| Formula | System | Theory | Remark | Binding energy E$_b$ of the fluorine 1s level with respect to the vacuum level of the surface without adsorbates (calibrated to one measured line) [eV] |
|---|---|---|---|---|
| hydroxylated monoclinic HfO2(-111), with 2.3 terminal OH, 2.3 bridging OH and 2.3 H2O per nm² | F atom (bonded to 2 Hf of the surface; accepting an H bond from O) of reacted hexafluorobutadiene (split into F (on Hf) and C4F5 (on O)), coverage 0.76 per nm² | HSE06 ΔSCF on r2SCAN+rVV10 geometries | its lab check passed, but had no case like this; other products may be lower | 689.61 |